At the DFT (r2SCAN) level, the (021) surface of CaPdSn2 (Cmcm) shows a work function of 3.22 eV. At the Boltzmann equation in the hybrid HSE06 level, BeCdGe2P4 (I-4) shows a share of the lattice thermal conductivity that is tunnelling between modes at 300 K by the Boltzmann equation in HSE06 of 0.26 %, a ratio of the best direction's lattice thermal conductivity to the worst's at 300 K by the Boltzmann equation in HSE06 of 1.17, a lattice thermal conductivity in its worst direction at 300 K by the Boltzmann equation in HSE06 of 19.40 W/(m K), a mean width of the phonons, as a share of their frequency, at 300 K by the Boltzmann equation in HSE06 of 0.44 % and a mean lattice thermal conductivity in HSE06 at 300 K of 21.5 W/(m K). At the r2SCAN, with independent particles level, O₁₅Pb₅Ti₄Zr (Cmm2) (gap: own) shows a highest principal long-wave refractive index of 2.48 and an energy of the single oscillator that stands for its dispersion of 6.5 eV. According to DFT (r2SCAN), ZnSnN2 (P3m1) (temperature: 300) has a lattice thermal conductivity in its best direction at 300 K by the Boltzmann equation in r2SCAN of 8.18 W/(m K), a mean lattice thermal conductivity with one isotope of each element at 300 K by the Boltzmann equation in r2SCAN of 7.74 W/(m K), a share of the heat-carrying phonons' scattering that is by four-phonon collisions at 300 K by the Boltzmann equation in r2SCAN of 11.0 %, a free path beyond which half of the heat is carried at 300 K by the Boltzmann equation in r2SCAN of 35.9 nm, a lattice thermal conductivity along a at 300 K by the Boltzmann equation in r2SCAN of 7.35 W/(m K) and a lattice thermal conductivity along b at 300 K by the Boltzmann equation in r2SCAN of 7.35 W/(m K). At the DFT (r2SCAN) level, As₂Ir₂La (P4/nmm) shows a phonon-limited resistivity at 300 K along the best direction in r2SCAN of 49.37 μΩ cm. According to r2SCAN+rVV10, a (0 0 1) slab of AlLa (Cmcm) has a surface energy of 1.18 J/m2. According to r2SCAN+rVV10, As₄GeHgIn₂ (I-42m) (remark: without scattering by electrons; metallic, and in good metals electrons carry most of the heat; the lattice part leaves out scattering by electrons, so may be too high) has a lattice thermal conductivity along a at 300 K by the Boltzmann equation in r2SCAN of 3.58 W/(m K), a lattice thermal conductivity along b at 300 K by the Boltzmann equation in r2SCAN of 3.58 W/(m K), a lattice thermal conductivity along c at 300 K by the Boltzmann equation in r2SCAN of 3.40 W/(m K), a mean lattice thermal conductivity with one isotope of each element at 300 K by the Boltzmann equation in r2SCAN of 3.53 W/(m K) and a lattice thermal conductivity in its best direction at 300 K by the Boltzmann equation in r2SCAN of 3.58 W/(m K). According to DFT (r2SCAN), B₂Co₉Si₄ (I-42m) has a shear modulus of 121 GPa and a Young's modulus of 310 GPa.